When wurtzite Al₀.₇₅Sc₀.₂₅N with 4.17% Mg and 4.17% Hf on the cation sublattice (single-domain, fully relaxed Al₃₂Sc₁₂Hf₂Mg₂N₄₈ supercell, one special quasi-random structure) is calculated with r2SCAN+rVV10 (remark: not checked against measurements), the piezoelectric stress constant e33 is 2.39 C/m2, the piezoelectric stress constant e31 is -0.72 C/m2, the piezoelectric stress constant e15 is -0.28 C/m2 and the e31,f is -2.12 C/m2.

We ran r²SCAN on an extra Rh atom in fluorosilicate glass (SiOF) with 7% F (mean over the most stable site of each cell) (remark: not checked against measurements; the glass is a bond-switching model; inside a band) and found that its (2+/3+) level relative to the valence band maximum is -1.64 eV.

When Mo migration by the vacancy mechanism in Mo2C (space group Pbcn) (self-diffusion, axes a < c < b) is calculated with r²SCAN (remark: not checked against measurements; activation energies built on it missed their lab check), the activation energy for migration within the (010) plane is 2.46 eV and the E_m (3D), upper bound is 2.69 eV.

When the reaction Ru(C2H5)Cp(CO)2* + H* → RuCp(CO)2* + C2H6* on Ru(0001) precovered with 7.5 H per nm² (1.59 nm² of surface per periodic cell) is calculated with rev-vdW-DF2 (remark: this method missed its lab check on clean surfaces' barriers; the path may rise further; only an estimate, as no saddle converged), the activation barrier with respect to the separately adsorbed reactants is 1.15 eV.